{"compound": "La2Ir4ZnGe3", "space_group": "P-4m2", "method": "DFT-r2SCAN", "bulk modulus K [GPa]": 158}
{"compound": "In2GeSe4", "space_group": "C2/m", "method": "r2SCAN+rVV10", "bulk modulus K [GPa]": 52}
{"compound": "orthorhombic Ti2Pd3", "space_group": "Cmcm", "method": "DFT-r2SCAN", "bulk modulus K [GPa]": 171}
{"compound": "rhombohedral Nd2Co13Ru4", "space_group": "R3m", "method": "DFT-r2SCAN", "bulk modulus K [GPa]": 146}
{"compound": "tetragonal TiTa4Nb4", "space_group": "I4/mmm", "method": "r2SCAN+rVV10", "bulk modulus K [GPa]": 180}
{"compound": "Cu3InTe4", "space_group": "I-42m", "method": "r2SCAN+rVV10", "bulk modulus K [GPa]": 58}
{"compound": "monoclinic Ba2O(OH)2", "space_group": "C2/m", "method": "DFT-r2SCAN", "bulk modulus K [GPa]": 58}
{"compound": "monoclinic Nb3Te4Se2", "space_group": "C2/m", "method": "r2SCAN+rVV10", "bulk modulus K [GPa]": 41}
{"compound": "monoclinic Ca8WMo15O32", "space_group": "C2", "method": "r2SCAN+U", "bulk modulus K [GPa]": 143}
{"compound": "orthorhombic MnPd5", "space_group": "Cmmm", "method": "DFT-r2SCAN", "bulk modulus K [GPa]": 170}
{"compound": "orthorhombic Sr8Cu3In4N5", "space_group": "Immm", "method": "r2SCAN+rVV10", "bulk modulus K [GPa]": 56}
{"compound": "hexagonal LaCu2Al3", "space_group": "P6/mmm", "method": "DFT-r2SCAN", "bulk modulus K [GPa]": 99}